Computed values

Q: What does RPBE//r²SCAN+rVV10 give for the reaction GeH4(g) → GeH3* + H* (dissociative adsorption) at neighbouring atoms of two dimers in one row (bare Si and bare Si) on 2×1-reconstructed clean Si(001) (cell cross-section 2.36 nm² parallel to the surface) (remark: r2SCAN+rVV10 missed its lab check on barriers; other bonds change too; the product isn't quite the equation's)?
A: The reverse reaction barrier is 1.49 eV.